First-principles data

Within vdW-DF-cx, Rb2HfCl2I4 in C2/m is found to have a formation energy per atom of -1.85 eV atom⁻¹.
Within LDA, orthorhombic PbSi₇C₂Ge₆ in Imm2, no. 44 (-0.8% [001] uniaxial strain) is found to have an atomic volume of 18.0 Å3/atom.